First-principles data

rev-vdW-DF2 gives a Sc dopant on a Nb site in lithium niobium oxide (LiNbO₂) [P6₃/mmc, hexagonal] (1 out of 8) (remark: doubtful: it includes the strain energy of another functional's geometry) a substitution energy of -0.76 eV.
HSE06 gives a Co dopant on a Ru site in magnesium ruthenium nickel carbide (MgRuNi₂C) [P4/mmm, tetragonal] (1 out of 6) a substitution energy of 0.91 eV.
MACE-MPA-0 (machine-learned potential) gives a P dopant on a Mg site in cubic Mg₂Ge (1 out of 16) a substitution energy of 2.02 eV.
OFR2 gives a Sn dopant on a Ti site (site 4 of 4) in hafnium titanium niobium nitride (HfTi₄NbN₆) [Pm, monoclinic] (1 out of 8) (remark: doubtful: it includes the strain energy of another functional's geometry) a substitution energy of 6.63 eV.
PBEsol gives an In dopant on a Pd site in intermetallic Hf₄PdGa [P4/mcc, tetragonal] (1 out of 4) a substitution energy of 1.43 eV.
rVV10 predicts that Cl substituting for Se in HfSnS3Se [P-1] (1 in 4) has a substitution energy of -0.72 eV.
PBEsol predicts that a Cd dopant on a Zn site (site 2 of 4) in Hg2 S3 Se3 Zn4 [P1, triclinic] (1 out of 8) has a substitution energy of 0.25 eV.
HSE06 predicts that Ge substituting for Sn in AuAgSn4 [C2/m] (1 in 16) has a substitution energy of 0.41 eV.